Within HSE06+D3, ordered Hf0.5Zr0.5SSe (space group Cm) is found to have a calculated energy band gap of 1.33 eV.